Computed values

When the 28 Ga atoms in amorphous In-Ga-Zn oxide (In:Ga:Zn = 2:2:1) (defect-free, quenched sample 5) is calculated with HSE06 on r2SCAN geometries (remark: such values missed their lab check; a learned potential made the glass), the mean size of the quadrupole coupling C_Q of ⁷¹Ga (over all) is 16.3 MHz, the mean size of the quadrupole coupling C_Q of ⁷¹Ga (over the 14 bonded to 4 O) is 17.5 MHz and the mean size of the quadrupole coupling C_Q of ⁷¹Ga (over the 12 bonded to 5 O) is 13.9 MHz.